compound & space group & case & theory & remark & result \\
\hline
(Nd, Al) co-substituted perovskite CaTiO₃ (4 Nd on Ca sites and 4 Al on Ti sites per 8 formula units) & - & single SQS, zero stress, space group P1 & GGA-PBEsol & not checked against measurements & lowest optical phonon frequency at q = 0 (40-atom cell, no non-analytic correction) 81 cm⁻¹; highest Γ-point optical phonon frequency (40-atom cell, without LO-TO splitting) 793 cm⁻¹ \\
gaseous As(NEt2)2(OH) & - & name: bis(diethylamino)(hydroxy)arsine & ωB97M-V//ωB97X-D3(BJ) & - & ΔE_relax (cation, neutral geometry → cation geometry) -0.48 eV \\
second transition state in the aqueous cleavage of the Si-C bond of Si(OH)2F-CH3 (a cluster model of a low-k organosilicate) by HF with H3O⁺ & - & 3 further explicit waters, etchant at 1 mol/L, its parts already together, associative path; at this point: Si-C breaks and H transfer & ωB97M-V/SMD//B3LYP-D4 & - & Si-C WBO (bond to leaving group) 0.45; IAO charge on the central Si atom 1.94 e; IAO charge q(C) of the leaving atom -0.90 e \\
gallium zinc oxide (amorphous, 5 Ga per 1 Zn) & - & O atom (bonded to 2 Ga and 1 Zn at 1.84 to 2.08 Å), no defects, quench #5 & HSE06 on r2SCAN geometries & such values missed their lab check; a learned potential made the glass & NQCC C_Q for ¹⁷O 5.73 MHz \\
Al(acac)I adsorbed on Al-terminated Ni2Al3(10-11) & - & acac: acetylacetonate & optB88-vdW//rev-vdW-DF2 & the same calculation in rev-vdW-DF2 missed its lab check & ΔE_f (vs. Al(s), CH₄(g), H₂O(g), HI(g), H₂(g)) -0.45 eV \\
HBr on clean β-Si₃N₄(10-10) & - & molecularly adsorbed at 0.76 per nm² & r2SCAN+rVV10 & at best metastable, as a reacted form is lower in r2SCAN+rVV10 & q_ads (Bader, net) 0.10 e; adsorption-induced change in vacuum level, ΔE_vac -0.69 eV \\
substitutional Ge_(1−x)Mg_x (Fd-3m, x = 3.12%, [Mg] = 1.4×10²¹ cm⁻³) & - & regularly spaced neutral dopants, constrained to the pristine r2SCAN cell, no SO coupling, CBM assigned to the L point & r²SCAN & the same calculation in HSE06 missed its lab check; the band edge that is followed isn't the host's outermost in this method & calculated carrier-induced bandgap shift at matched hole density (undoped host, uniform neutralising background) 0.030 eV \\
TiSi2 & Cmcm & Au migration by the interstitial mechanism, axes a < c < b & r²SCAN & - & Bader charge on Au in the most stable configuration -2.72 e; local magnetic moment on Au in the most stable configuration 0 μ_B; defect-induced volume change upon relaxation, lowest-energy state 30.4 Å^3; d_min(Au-Si) in the lowest-energy configuration 2.29 Å; d_min(Au-Ti) in the lowest-energy configuration 2.78 Å \\